First-principles data

gaseous PdF(acac)⁻, doublet, anion of: (acetylacetonato)fluoropalladium by ωB97X-D3(BJ) => Pd–F separation 2.034 Å, shortest Pd–O bond length (central atom to ligand) 2.117 Å, largest Pd–O separation between centre and ligand 2.286 Å, F-Pd-O bond angle (min.) 107 °, largest F–Pd–O bond angle 167 °, angle O-Pd-O 86 °
amorphous In-Ga-Zn-O (In:Ga:Zn = 2:1:2), O atom (neighbours Zn at 1.91 Å (which has 4 O), Ga at 1.94 Å (5 O), Ga at 1.97 Å (5 O), Zn at 2.25 Å (5 O)), defect-free, quenched sample 6, 1 eV broadening, energy scale calibrated to ZnO's measured peak by LAK with a full core hole on r²SCAN geometries (remark: such values missed their lab check; a learned potential made the glass) => O K-edge absorption onset at a cross section of 0.25 Mb 532.50 eV, absorption-weighted mean photon energy ⟨E⟩ at the O K edge from 528 to 548 eV 539.12 eV, E_peak (O K-edge XAS, peak 1 of 3) 534.2 eV, O K-edge absorption peak energy (2nd of 3 peaks) 540.7 eV, O K-edge XAS peak energy E_peak (3rd of 3) 546.1 eV
surface step RhH(CO)4* + H* → Rh(CO)4* + H2* on an Rh(111) slab carrying 9.9 preadsorbed H atoms per nm², 1.01 nm² cell by harmonic transition-state theory on RPBE//rev-vdW-DF2 (remark: an adsorbed state may be short-lived; it may split as it lands; the path may rise further; only an estimate, as no saddle converged; may be too fast, as any rise to the separated fragments isn't counted) => log10 of the forward reaction rate per site in s⁻¹ at unit coverages and 200 °C 7.8, log10 of the forward reaction rate per site in s⁻¹ at unit coverages and 300 °C 8.9, log10 of the forward reaction rate per site in s⁻¹ at unit coverages and 400 °C 9.7
an extra Ca atom in amorphous InGaZnO4, charge +2, mean over cells by r²SCAN+rVV10 on r²SCAN geometries (remark: not checked against measurements; a learned potential made the glass; a lower path may be missing) => diffusion barrier for 10 Å of travel starting at the global-minimum site 2.70 eV
amorphous In-Ga-Zn-O (In:Ga:Zn = 1:4:1), O atom (bonded to 1 In, 2 Ga and 1 Zn; 3.99 Å from the defect) at interstitial H (charge -1; as H on metal; nearest metals Ga at 1.7 Å, Zn at 1.9 Å, Zn at 2.6 Å, Ga at 3.1 Å and Ga at 3.3 Å) by LAK on r²SCAN geometries (remark: such values missed their lab check; a learned potential made the glass; usually not the lowest form at this charge) => ¹⁷O QCC (C_Q) 2.23 MHz
2H-MoS2 (P63/mmc) with a substitutional Re_Mo density of 5.8×10²⁰ cm⁻³ (3.12% of the Mo sublattice), bulk layered crystal, periodic array of neutral dopants, at the undoped r2SCAN+rVV10 lattice, no spin-orbit coupling by TASK on r²SCAN+rVV10 geometries (remark: not checked against measurements) => Fermi-surface spectral weight of the unfolded band 70 %, Re-projected weight of the band at EF 12 %, projection of the pristine host band onto the atom the dopant replaces, at the Fermi surface 2.3 %
single-silanol-terminated (101) surface of α-cristobalite SiO2 with a hydroxyl density of 4.9 nm⁻², etch step (*O)3SiF + HF(g) + H2O(g) → (*O)2SiF2 + *OH + H2O(g) (HF breaking the Si-O back bond, with H2O as the proton's relay; biaxially strained by +2%), 1.70 nm² cell by HSE06-D3(BJ)//r²SCAN+rVV10 with a CCSD(T) cluster correction (remark: not checked against measurements) => pre-reaction coadsorption energy of the two molecules (negative values indicate binding) -1.18 eV, ΣE(isolated products) − ΣE(isolated reactants) 0.03 eV, energy of the adsorbed products relative to the separated reactants -0.51 eV
an O vacancy near the interface of orthorhombic Hf0.5Zr0.5O2(100) on amorphous SiO2, 1.8 Å into the amorphous SiO2 from interface 1, total charge 0, reaction: Si-Si + HF → Si-F + H-Si by r²SCAN + transition-state theory with a kT/h prefactor (remark: one path at one site in one model; an end point may not be fully relaxed; may include a change elsewhere in the stack; not checked against measurements) => log10 kf (kf in s⁻¹, ZPE-corrected) at 125 °C -6.3, log10 kf (kf in s⁻¹, ZPE-corrected) at 400 °C 1.8
bilayer of GaSe-type GaInS2 (S-Ga-In-S from the bottom) on GaSe-type GaInS2 (S-In-Ga-S from the bottom) in AbbA CbbC stacking, sites lettered from the bottom, anions in capitals by LDA (remark: not checked against measurements) => absolute VBM position (referenced to the vacuum above) -6.378 eV, conduction band edge with respect to the vacuum level above the slab -4.828 eV
clean (10-10) facet of GaN, etch step CF3I(g) → CF3 (on 1 Ga) + I (on 1 Ga), where the CF3 is held only through its F, with no bond from its C to the surface (CF3I breaking its C-I bond), 0.99 nm² cell by rev-vdW-DF2//r²SCAN+rVV10 (remark: not checked against measurements) => energy change on adsorption of the intact reactant (negative if bound) -0.94 eV
GaAlSb2 (P-4m2), manganese substitutional on gallium, an ordered alloy by HSE06 (remark: this method missed its lab check) => most positive thermodynamically stable charge state 0.00 e, minimum stable charge q_min -1 e
InP (indium monophosphide), antisite indium on the phosphorus sublattice, charge +1, spin 3/2, about Td symmetry, nucleus: P with 4 In at 2.54 to 2.56 Å, 4.24 Å from the atom with the most spin, mean of 12 alike by DD-PBE0 on HSE06 geometries => N↑ − N↓ in the atom's Voronoi cell 0.065 electrons
aqueous [Sr(NO3)(OH)(H2O)6], distorted dodecahedral, singlet, ligand bound by 1 O; ligand, in any protonation state: nitrate by B3LYP-D4/C-PCM with no outer waters => length of the O–H bond to the most positive H atom 0.970 Å, ZPE correction 452.7 kJ/mol, coordination number of Sr 8
HfSiO4 (hafnium(IV) silicate) (I41/amd), indium hopping between interstitial positions, path: the lowest for long-range travel along one line, charge +1 by GGA-PBEsol (remark: not checked against measurements) => migration energy ΔEm 0.10 eV
reaction Al(acac)(CH3)* → Al(acac)* + CH3* on Al/Cu-terminated η2-CuAl(001) (axes b < c < a), acac: acetylacetonate by RPBE//rev-vdW-DF2 (remark: the barrier may be too low, as DFT didn't follow the whole path; a much lower path may exist) => transition-state energy relative to the adsorbed reactant 1.42 eV
product complex (PC) for the ligand exchange Zr(CH3)F3(g) + Al(CH3)3(g) → Zr(CH3)2F2(g) + Al(CH3)2F(g), singlet by PBE0-D3(BJ)//ωB97X-D3(BJ) (remark: not checked against measurements) => H − H(separated reactants) at 298 K -113.3 kJ/mol